wurtzite AlN [P63mc], interstitial N, charge 0, spin 1/2, about Cs symmetry, nucleus: Al with 4 N at 1.84 to 1.88 Å, 2.56 Å from the atom with the most spin, mean of 2 alike by HSE06 (remark: the isotropic part lacks core polarization) → smallest-magnitude principal value of the ²⁷Al hyperfine tensor 51.6 MHz, principal ²⁷Al hyperfine coupling of second-largest magnitude 52.0 MHz, principal ²⁷Al hyperfine coupling of largest magnitude 73.8 MHz